the gas-phase dissociation SiH3(CF3) → SiH2(CF3) + H / B2GP-PLYP-D3(BJ)//ωB97X-D3(BJ) (remark: not checked against measurements) / bond dissociation energy (BDE) at 0 K: 3.87 eV
*CH3N(CH3)CHC(CH2)O + *O → *CH3N(CH2)CHC(CH2)O + *OH on Cu(111) / r2SCAN+rVV10//rev-vdW-DF2 (remark: not checked against measurements) / energy change of the surface reaction, each species adsorbed on its own: -0.19 eV
the reaction Ru(tmm)(CO)3* → Ru(tmm)(CO)2* + CO* on Ru(0001) precovered with 5.0 O per nm², 1.59 nm² cell, tmm: trimethylenemethane / optB88-vdW//rev-vdW-DF2 (remark: the same calculation in rev-vdW-DF2 missed its lab check on clean surfaces' barriers; the clean surface's value is doubtful) / TS energy shift, covered minus clean surface, gas-referenced: 0.71 eV
low-density a-InGaZnO4 (ρ = 5.24 g/cm³), In atom (bonded to 6 O at 2.10 to 2.39 Å), pristine, quenched model 7 / LAK on r2SCAN geometries (remark: such values missed their lab check, which had only other elements; a learned potential made the glass) / indium-115 quadrupolar coupling C_Q: 139 MHz
gaseous MoPhF5, name: pentafluoro(phenyl)molybdenum / ωB97X-D3(BJ) / zero-point vibrational energy: 2.833 eV
MoSi2(112) surface reaction HN(CH3)2* → N(CH3)2* + H* (tetragonal structure, Si-terminated slab, 14.5 at./nm² of preadsorbed Si), 1.24 nm² surface supercell / harmonic transition-state theory on optB88-vdW//rev-vdW-DF2 (remark: the same calculation in rev-vdW-DF2 missed its lab check on clean surfaces' barriers; the layer is metastable) / log10 of the site-normalized backward rate constant in s⁻¹ at unit coverages, 300 °C: -0.5 / log10 of the reactive sticking coefficient at 300 °C: 0.0
amorphous SiO2 film surface with an areal OH density of 4.1/nm², reaction O-[C5H13O2Si]* + Mo(NtBu)2(NMe2)2 → O-Mo(NtBu)2(NMe2)* + [C5H13O2Si]NMe2 (Mo(NtBu)2(NMe2)2 = bis(tert-butylimido)bis(dimethylamido)molybdenum) at a full inhibitor layer of trimethoxy(propyl)silane (bound by Si(nPr)(OMe)3 + H* → SiC5H13O2* + CH4O; 2.8 per nm²), less one molecule per cell,, 1.45 nm² surface unit cell / r2SCAN+rVV10 (remark: not checked against measurements; one patch of a glass that a learned potential made; the slab has a lower form) / final-state energy with products adsorbed, relative to reactants at infinite separation: 0.84 eV
Ir(CH2CHCCH2)Cp adsorbed on Ir(211) / optB88-vdW//rev-vdW-DF2 (remark: the same calculation in rev-vdW-DF2 missed its lab check) / formation energy relative to Ir(s), CH4(g) and H2(g): 6.59 eV
oxygen vacancy with incorporated nitrogen near the interface between amorphous Al2O3 and the amorphous InGaZn4O7 beneath it, depth in a-Al2O3 = 0.1 Å, relative to interface 1 / HSE06 (remark: one site in one model; a metastable level; the glass itself may hold the carrier; this method missed its lab check) / thermodynamic transition level ε(+1/0) relative to the valence band maximum of amorphous InGaZn4O7: 1.82 eV
a free-standing (001) film of 6 cation layers cut from polar orthorhombic (Pca21) Hf0.5Zr0.5O2, polar axis c, Hf and Zr in alternate planes, with 1 × (F⁻ added on the positive face and H⁺ added on the negative face) per 26 Å² cell / one-shot HSE06 on r2SCAN+rVV10 orbitals and geometries (remark: not checked against measurements) / surface energy σ (mean of both faces, relative to the crystal and free HF at 0 K): 1.12 J/m2 / total energy referenced to the bulk monoclinic (P21/c) crystal and isolated HF molecules at T = 0 K: 374.6 meV per cation / parent bulk phase energy with the monoclinic (P21/c) bulk set to zero: 66.7 meV per cation
bare C54-TiSi2(001), dicarbonyl(methylcyclopentadienyl)(nitrosyl)molybdenum adsorbed, 1.57 nm² cell / transition-state theory on r2SCAN+rVV10 (remark: not checked against measurements; the adsorbed molecule has a nearly broken bond; the slab has a lower form) / Arrhenius parameter Ea of molecular desorption at 250 °C: 4.59 eV / log10 of the prefactor of molecular desorption in s⁻¹ at 250 °C: 22.2 / base-10 logarithm of the rate constant for desorption of the intact molecule in s⁻¹ at 150 °C: -32.5 / base-10 logarithm of the rate constant for desorption of the intact molecule in s⁻¹ at 250 °C: -22.0 / base-10 logarithm of the rate constant for desorption of the intact molecule in s⁻¹ at 350 °C: -14.9 / base-10 logarithm of the rate constant for desorption of the intact molecule in s⁻¹ at 450 °C: -9.8
the aqueous reaction CH3COOH + Si(OH)3(OB(OH)2) → B(OH)2(OC(O)(CH3)) + Si(OH)4, undissociated molecules at 1 mol/L in pure water, no explicit solvent / PBE0-D3(BJ)/SMD//B3LYP-D4 (remark: checked against only a few measurements) / ΔG_rxn at 25 °C: 19.5 kJ/mol
rock-salt TiN in Fm-3m, pair made of a Ti vacancy and a Re-on-Ti substitution, in the most stable geometry along its diffusion pathway / RPBE (remark: a rival form or path lies close; not checked against measurements) / V_rel: -2.5 Å3
alpha-SnO in P4/nmm, W-on-Sn substitution / DD-RSH-CAM / nearest-neighbour W–O distance, charge state +2: 1.87 Å / off-center displacement of W (charge state +2): 0.52 Å / nearest-neighbour W–O distance, charge state +1: 1.94 Å / off-center displacement of W (charge state +1): 0.36 Å
wz-AlN:Ca,Si with 12.5% Ca and 12.5% Si as percentages of all cation sites, zero pressure, single Al36Ca6Si6N48 SQS realization, lowest switching path found with all atoms free to move independently, 48 f.u. / GGA-PBEsol (remark: not checked against measurements) / transition-state energy for polarization switching, relative to the initial polar state: 67.3 meV per formula unit
NbAl3 in I4/mmm, (110) surface, outer planes as cut: AlNb/Al2/AlNb/Al2 at depths of 0.0/1.4/2.7/4.1 Å, axes: 3.8 × 3.8 × 8.6 Å / r2SCAN+rVV10//rev-vdW-DF2 (remark: not checked against measurements) / work function φ: 4.26 eV
gas-phase dissociative ionization e⁻ + SnCl3(OPh) → SnCl2(OPh) + Cl⁺ + 2 e⁻ / B2GP-PLYP-D3(BJ)//ωB97X-D3(BJ) (remark: not checked against measurements; spin-contaminated) / 0 K thermochemical threshold energy: 16.26 eV
gas-phase reaction GeH3(SH) → GeH3 + SH / a collision-limit estimate on CCSD(T)//PBE0-D3(BJ) (remark: not checked against measurements) / maximum possible log10 k∞ at 200 °C, k∞ in s⁻¹: -18.4 / maximum possible log10 k∞ at 300 °C, k∞ in s⁻¹: -12.2 / maximum possible log10 k∞ at 400 °C, k∞ in s⁻¹: -7.9
two-atom system of uncharged Ag and In in free space, pair energy minus the sum of the isolated-atom energies, lowest state found / scalar-relativistic ωB97M-V (remark: not checked against measurements) / two-body interaction energy at 0.8 Å separation: 640.9 eV / two-body interaction energy at 0.9 Å separation: 404.1 eV / two-body interaction energy at 1 Å separation: 261.2 eV / two-body interaction energy at 1.1 Å separation: 171.3 eV / two-body interaction energy at 1.2 Å separation: 112.8 eV / two-body interaction energy at 1.3 Å separation: 73.56 eV
V_O in a-In-Zn-O (In:Zn = 1:2), 156-atom supercell, sample 6 / HSE06 (remark: a learned potential made the glass; not checked against measurements; the highest saddle's energy is only estimated) / effective long-range hopping barrier with the deepest site as energy zero, charge +2: 1.39 eV
CHNH2 on the (321) surface of molybdenum / rev-vdW-DF2 (remark: this method missed its lab check) / formation energy E_f with respect to gaseous CH4, NH3 and H2: 0.36 eV
the reaction CH2CCH* → CHCCH* + H* on N-terminated ε-TaN(10-11) / RPBE//rev-vdW-DF2 / reaction barrier measured from the adsorbed reactant: 1.72 eV
(CH3)3SiN(CH3)2 adsorbed on bare Ta(110), molecular adsorption, coverage 0.81 nm⁻² / vdW-DF2 / shortest bond from adsorbate N to surface Ta: 2.74 Å
AlN (wurtzite), Sb content 8.33% of cation sites, no applied stress, one SQS realization with cell contents Al44Sb4N48, uniformly poled (one domain) / r2SCAN+rVV10 (remark: not checked against measurements) / elastic constant C11: 354 GPa / elastic constant C12: 137 GPa / elastic constant C13: 99 GPa / elastic constant C33: 351 GPa / elastic constant C44: 94 GPa